Computed values

r2SCAN+U predicts that denningite-type MnCuTe₄O₁₀ (remark: without LO-TO splitting) has a highest optical phonon frequency at Γ of 765 cm-1.

r2SCAN+rVV10 and r2SCAN predicts that orthorhombic Bi₂MgSrBa (Cmc2₁, orthorhombic) has an electron–LO-phonon coupling constant αe of 0.699, a polaron binding energy E_pol (electron) of 11 meV, an electron polaron mass of 0.32 mₑ, a Fröhlich polaron coupling constant for holes of 0.689, a polaron binding energy Ep (holes) of 11 meV and a polaronic hole mass of 0.30 mₑ.

r2SCAN + SOC gives rhombohedral CaSr₈P₆ (R-3, rhombohedral) (remark: The undoped crystal's own electrons and holes change the coefficient by 10 μV/K or more up to 10¹⁸ per cm³ at 900 K, and the second set's often at heavier doping and lower temperature too. Those values hang on the gap, and on giving electrons and holes the same relaxation time. r2SCAN usually makes a gap too narrow. HSE06 gives these bands a gap of 1.23 eV) an undoped Seebeck coefficient α at 600 K (scattering rate ∝ DOS) of -141 uV/K and an undoped Seebeck coefficient α at 900 K (scattering rate ∝ DOS) of -150 uV/K.

r²SCAN predicts that hexagonal AlZnLa₃S₇ (P6₃, hexagonal) (at 600 K) has an upper cut-off frequency enclosing 50% of the integrated spectral thermal conductivity κ(ω) for 100 nm grains of 45 cm-1 and an upper cut-off frequency enclosing 90% of the integrated spectral thermal conductivity κ(ω) for 100 nm grains of 113 cm-1.

r²SCAN gives weberite-type TaDy₃O₇ (C222₁, orthorhombic) an elastic tensor component C44 of 109 GPa, an elastic tensor component C55 of 99.4 GPa and an elastic tensor component C66 of 80.1 GPa.

r²SCAN gives orthorhombic AlAgS₂ (Pna2₁, orthorhombic) a phonon free energy Fph(50 K) of 42 meV/atom, a phonon free energy Fph(100 K) of 37 meV/atom, a phonon free energy Fph(200 K) of 19 meV/atom, a phonon free energy Fph(298 K) of -9 meV/atom, a phonon free energy Fph(600 K) of -134 meV/atom and a phonon free energy Fph(1000 K) of -358 meV/atom.

r²SCAN gives monoclinic CoGe a square root of the per-axis mean-square displacement (MSD) of Co at 298 K of 0.069 Å and a square root of the per-axis mean-square displacement (MSD) of Ge at 298 K of 0.075 Å.

r2SCAN + SOC predicts that hole transport in monoclinic Ga₂Ag₂GeO₆ (C2/m, monoclinic) has a thermoelectric power at 600 K and a carrier density of 1e+18 cm⁻³ of 720 uV/K, a thermoelectric power at 600 K and a carrier density of 1e+19 cm⁻³ of 522 uV/K, a thermoelectric power at 600 K and a carrier density of 1e+20 cm⁻³ of 324 uV/K and a thermoelectric power at 600 K and a carrier density of 1e+21 cm⁻³ of 131 uV/K.

r²SCAN gives hexagonal SnCuHf (P6₃mc, hexagonal) an intraband plasma frequency Ωp of 3.2 eV, a ⟨v_F²⟩^(1/2) of 0.49 ×10⁶ m/s, a spin-summed density of states at the Fermi energy of 0.31 per eV per atom, a λ of 0.28, a λtr of 0.29 and a λtr-weighted median phonon energy of 12 meV.

r2SCAN + SOC gives tetragonal PdBaTe (I4₁md, tetragonal) (remark: The undoped crystal's own electrons and holes change the coefficient by 10 μV/K or more up to 10¹⁸ per cm³ at 600 K and up to 10¹⁹ at 900 K, and the second set's often at heavier doping and lower temperature too. Those values hang on the gap, and on giving electrons and holes the same relaxation time. r2SCAN usually makes a gap too narrow. HSE06 gives these bands a gap of 1.08 eV) a Seebeck coefficient Sa of the undoped material at 600 K of -39 uV/K, a Seebeck coefficient Sa of the undoped material at 900 K of 31 uV/K, an intrinsic Seebeck coefficient along the c axis at 600 K of 453 uV/K and an intrinsic Seebeck coefficient along the c axis at 900 K of 295 uV/K.

HSE06 + SOC gives electron transport in CuAu-I ordered GaInAs₂ a max. power factor/τ (T = 300 K) of 0.79 ×10¹⁰ W/(m K² s), a max. power factor/τ (T = 600 K) of 2.5 ×10¹⁰ W/(m K² s) and a max. power factor/τ (T = 900 K) of 7.5 ×10¹⁰ W/(m K² s).

HSE06 + SOC predicts that hole transport in monoclinic TaCuSrS₄ (P2₁/m, monoclinic) has a thermoelectric power at 300 K and a carrier density of 1e+18 cm⁻³ of 652 uV/K, a thermoelectric power at 300 K and a carrier density of 1e+19 cm⁻³ of 454 uV/K, a thermoelectric power at 300 K and a carrier density of 1e+20 cm⁻³ of 262 uV/K and a thermoelectric power at 300 K and a carrier density of 1e+21 cm⁻³ of 110 uV/K.

r²SCAN gives tetragonal Ti₄Sr₃BaO₁₂ (P4/mmm, tetragonal) (remark: has imaginary modes) an electronic dielectric constant of 5.74, a n of 2.40, an optical birefringence of 0.002, a reflectivity below the band gap of 0.169, an αe of 35.5 Å³ per formula unit and a highest polar LO phonon frequency of 779 cm-1.

HSE06 + SOC gives hole transport in monoclinic ZnHg₂Te₃ (Cc, monoclinic) a max. power factor/τ (T = 300 K) of 4.7 ×10¹⁰ W/(m K² s), a max. power factor/τ (T = 600 K) of 14 ×10¹⁰ W/(m K² s) and a max. power factor/τ (T = 900 K) of 26 ×10¹⁰ W/(m K² s).

r2SCAN and r2SCAN+rVV10 predicts that β-HgCu₂I₄ (remark: signs depend on the cell's orientation) has an EO coefficient r41 of 12.7 pm/V and an EO coefficient r63 of 12.1 pm/V.

r²SCAN gives Ba2CuWO6 (I4/mmm) a square root of the per-axis mean-square displacement (MSD) of Ba at 0 K of 0.036 Å, a square root of the per-axis mean-square displacement (MSD) of Cu at 0 K of 0.040 Å, a square root of the per-axis mean-square displacement (MSD) of W at 0 K of 0.027 Å and a square root of the per-axis mean-square displacement (MSD) of O at 0 K of 0.059 Å.